Computed values

With r2SCAN, we obtain for N diffusion along the symmetrical [1-10] tilt boundary (Σ = 3, (112) boundary plane) in body-centred cubic Mo (remark: this method missed its lab check) a ΔE_seg (reference: most stable solute site in bulk Mo, negative = segregation favored) of -1.46 eV.